DFT results

HISS+SOC gives orthorhombic Al3Co2Rh (Cmmm) (cell parameters taken from Ru2RhAl3) a DOS near E_F (about ±0.2 eV) of 0.174 states/eV per atom.